Calculated properties

| Formula | Symmetry | System | Functional | Remark | Activation energy for Pd-vacancy-mediated diffusion at equilibrium under Pd-rich conditions, referenced to the most stable site [eV] | Equilibrium activation energy Q for diffusion via Pd vacancies in the Si-rich limit, measured from its lowest-energy site [eV] |
|---|---|---|---|---|---|---|
| Pd2Si | No. 189 | Au dissolved, chemical potentials bounded by the elemental phases or spontaneous vacancy formation, competing compounds not considered | optB86b-vdW on r2SCAN geometries | the same calculation in r2SCAN missed its lab check | 3.61 | 1.60 |